[DFT-PBEsol] ordered Ag2In0.5Ga0.5 (C2/m, No. 12), 2 + 2 superlattice: volume = 17 Å³ per atom